{"compound": "tetragonal KFe2P2", "space_group": "I4/mmm", "system": "no spin", "method": "r2SCAN+rVV10", "ρ [g/cc]": 4.03, "atomization energy per atom [eV per atom]": 3.97, "DOS at the Fermi level [per eV per atom]": 0.691}
{"compound": "tetragonal AcOBr", "space_group": "P4/nmm", "lab value": "density 7.9 g/cm³ (tetragonal, 298 K)", "method": "rev-vdW-DF2", "ρ [g/cc]": 7.76, "E_compound − E_competing phases [meV per atom]": -197}
{"compound": "monoclinic NaSr2IO6", "space_group": "P21/c", "method": "r²SCAN", "ρ [g/cc]": 5.14, "atomization energy per atom [eV per atom]": 4.28}
{"compound": "Ag2S", "space_group": "P212121", "lab value": "Ag2S (acanthite, P21/c): density 7.2 g/cm³ (printed as specific gravity)", "method": "r2SCANh", "ρ [g/cc]": 7.47, "E_compound − E_competing phases [meV per atom]": 27}